Computed values

HISS gives C substituting for Si close to the interface between SiO2 and 4H-SiC(1-100) (4-fold C-coordinated site in 4H-SiC, 2.0 Å away from interface 1) (remark: one site in one model; includes a wider rearrangement of the stack; the same calculation in HSE06 missed its lab check) an effective electron correlation energy, U_eff, of the defect in charge state +1 of 1.70 eV.
DD-PBE0 predicts that (O2)_i in a-InGaZnO4 (270 K/ps quench) (void-adjacent site whose q = 0 configuration is triplet O2 bound end-on to In, O–In = 2.52 Å, distal O not metal-bound) (remark: a learned potential made the glass; not checked against measurements, and a related check on crystals missed; one site in one model) has an effective electron–electron correlation energy U of 0.53 eV.